Computed values

Formula & Space group & System & Functional & Remark & Result \\
\hline
a-InGaZnO$_4$ obtained at a quenching rate of 3 K ps⁻¹ & - & In atom (bonded to 5 O; 3.30 Å from the defect) at interstitial H (charge +1; as a hydroxyl; nearest metals Ga at 2.5 Å, Zn at 2.7 Å, Zn at 2.7 Å, In at 2.8 Å and Zn at 2.8 Å) & r²SCAN & such values missed their lab check, which had only other elements; a learned potential made the glass & indium-115 quadrupolar coupling C_Q 139 MHz; η (EFG) 0.87 \\
uncovered (110) face of molybdenum & - & surface Mo atom (bonded to 10 Mo, and to Si of the adsorbate; 0.1 Å above the adsorbate-free surface's top heavy atom) beside the adsorbed product of the step SiH2Cl2 → SiH2Cl* + Cl*, adsorbed at an areal density of 0.89/nm² & r2SCAN on r2SCAN+rVV10 geometries & the product may have lower forms & Bader atomic charge q(Mo) in the electronic ground state 0.08 e; Bader atomic charge q(Mo) in the core-hole final state, hole charge counted -0.39 e \\
clean CoSi$_2$(111) surface with Si–Co–Si trilayer termination & - & surface Co atom (bonded to 7 Si, and to N of the adsorbate; 1.3 Å below the adsorbate-free surface's top heavy atom) beside intact adsorbed NO, adsorbed at an areal density of 0.91/nm² & r2SCAN ΔSCF on r2SCAN+rVV10 geometries & its lab check passed, but had no case like this; its calibration, in a metal, may not carry over & Co 2p3/2 binding energy (referenced to the Fermi level, calibrated to one measured line) 778.60 eV \\
gas-phase reaction Si(CH3)3(OC(CF3)(CHC(CF3)(O))) → Hhfac + Si(CH2)(CH3)2 & - & Hhfac: hexafluoroacetylacetone (enol) & PBE0-D3(BJ) & not checked against measurements & ΔH_298K of reaction 286.8 kJ/mol; reaction entropy ΔS at T = 298 K and p = 1 bar 171 J/(mol K) \\
clean (0001) facet of Ru & - & reaction Ta(NMe2)5 → Ta(NMe2)4* + NMe2* (Ta(NMe2)5 = pentakis(dimethylamido)tantalum) at a full inhibitor layer of butanethiol (bound by BuSH → C4H9S* + ½ H2; 5.7 per nm²), less one molecule per cell,, lateral cell area 1.57 nm², under 10 Pa of gas & transition-state theory on r2SCAN+rVV10 & not checked against measurements; from a constrained structure, not a true saddle; with estimated vibrations & base-10 logarithm of the Arrhenius A factor for reaction from the adsorbed precursor state in s⁻¹ at 250 °C 9.0; log10 of the forward rate constant from the adsorbed state (s⁻¹) at 250 °C -51.9 \\
wurtzite Al0.75Sc0.25N with La on 8.33% of the cation sites & - & (0001) film at +2% biaxial strain, one quasi-random Al32Sc12La4N48 cell & GGA-PBEsol & the same calculation in r2SCAN+rVV10 missed its lab check & optical dielectric constant normal to the c-axis 5.81; high-frequency relative permittivity ε$_∞$ along c 6.03 \\
polar orthorhombic (Pca21) Hf0.5Zr0.5O2 with Y on 6.25% of the cation sites, compensating vacancies on 1.56% of the O sites and uncompensated vacancies on 1.56% of the O sites & - & stress-free, one quasi-random Hf15Zr15Y2O62 cell, uniform polarization reversal with the polar and spacer layers swapping roles & r2SCAN+rVV10 & not checked against measurements; an electronic state is unsure & switching barrier E$_b$ 43.5 meV per formula unit; energy difference between the reversed and initial states at fixed dopant positions 16.1 meV per formula unit; P$_{sp}$ (half the switching charge along c) 45.2 μC/cm² \\
electron-induced loss of a singly charged bromine cation from gas-phase MnBr$_2$ leaving neutral MnBr and 2 free electrons & - & - & B2GP-PLYP-D3(BJ)//ωB97X-D3(BJ) & not checked against measurements & thermodynamic threshold energy at 0 K 15.57 eV \\
Si & Fd$\bar{3}$m, #227 & cleavage along a (111) plane decorated with H interstitials, hydrogen sheet concentration 7.8/nm², equivalent to 1 in each primitive planar cell, neutral supercell, split at an interlayer distance of 2.36 Å & PBEsol on rescaled r2SCAN geometries & not checked against measurements; the guests' form in the crystal is probably only metastable & change in relaxed work of separation per H atom (bulk-to-surface segregation energy, negative if embrittling) -2.27 eV; relative change in relaxed work of separation with respect to the pure crystal -87.3 %; Griffith work of fracture after relaxation (both fracture surfaces together) 0.413 J/m² \\
NiRhP & P4/nmm, #129 & r2SCAN-relaxed structure & PBEsol + Boltzmann transport with a constant mean free path & the same calculation in r2SCAN missed its lab check & Hall carrier density at 295 K from the absolute value of the average Hall coefficient 5.89 ×10²² cm⁻³; μ$_{Hall}$/ℓ (T = 295 K, MFP ℓ in nm) 0.352 cm2/V·s \\
restructured a-Al$_2$O$_3$ with F after adsorption of 5.4 HF molecules per nm² & - & 1.11 nm² slab cell & r2SCAN+rVV10 & a rebuilt layer, which a real surface needn't reach; from a provisional projection; one patch of a glass that a learned potential made & average ICOHP of the H-O bonds for added H coordinated to 1 O -8.85 eV; mean ICOBI per H–O bond, added H with 1 O neighbours 0.72 \\
gas-phase reaction SiCl(CH3)3 + Si(OH)(CH3)(OSiH3)2 → Si(CH3)(OSiH3)2(OSi(CH3)3) + HCl & - & second reactant: a molecular model of a silanol beside a methyl; surface modeled: a low-k organosilicate & transition-state theory with Eckart tunneling on r2SCAN-D4//ωB97X-D3(BJ) & not checked against measurements & log₁₀[k$_∞$(100 °C)/(cm³ molec⁻¹ s⁻¹)] -30.7; log₁₀[k$_∞$(200 °C)/(cm³ molec⁻¹ s⁻¹)] -27.7; log₁₀[k$_∞$(300 °C)/(cm³ molec⁻¹ s⁻¹)] -25.8; log₁₀[k$_∞$(400 °C)/(cm³ molec⁻¹ s⁻¹)] -24.4 \\